DFT results

Task: estimate the PET-OMat-S (machine-learned potential) result for TaWC2 (space group R-3m) (-0.8% uniaxial strain along [1-100]).
Answer: volume 10.8 Å³/atom

Q: What does LDA give for CaCdNi4O8 (space group F-43m)?
A: The volume is 10.6 Å³/atom.